Within r2SCAN-D4//ωB97X-D3(BJ), the gas-phase EI fragmentation SnCl₂I + e⁻ → [SnClI]⁺ + Cl + 2e⁻ (remark: not checked against measurements) is found to have a thermochemical onset at 0 K of 11.28 eV.